monoclinic HfO2 (P21/c), interstitial H next to interstitial O, net spin 1 μB at charge -2 and 0 μB at charge -3, in a metastable form at charge -2 / DD-r²SCAN + one-dimensional multiphonon theory with HSE06 coupling (remark: one charge is never the lowest (negative U); the pair isn't bound at some charges; such values missed their lab check badly, and real capture can be far faster) / direct MPE electron capture cross section at 300 K (initial charge -2) 2.2e-20 cm²